DFT results

Crystal & System & Functional & Remark & Sn 3d5/2 CLS relative to Sn with 4 N neighbors in gaseous Sn(N(CH3)2)4 [eV] \\
\hline
ZnO(10-10) (wurtzite, clean surface) & Sn atom (in C6H18N3Sn; bonded to 3 N, and to 2 O of the surface) of the adsorbed product of the step Sn(NMe2)4 → Sn(NMe2)3* + NMe2*, coverage 0.75 × 10¹⁴ cm⁻² & HSE06 ΔSCF on r2SCAN+rVV10 geometries & not checked against measurements; the product may have lower forms & 0.73 \\